{"formula": "diffusion of Cu along the Σ9 (221)[1-10] symmetric tilt grain boundary of fcc Ir", "xc": "DFT (PBEsol)", "remark": "the same calculation in r2SCAN missed its lab check", "migration barrier of the pair of substitutional Cu and a vacancy on Ir sites (along [1-10]) [eV]": 1.46, "migration barrier of the pair of substitutional Cu and a vacancy on Ir sites (along [11-4]) [eV]": 1.59, "migration barrier of the Cu interstitial or interstitialcy (along [1-10]) [eV]": 1.24, "migration barrier of the Cu interstitial or interstitialcy (along [11-4]) [eV]": 3.37}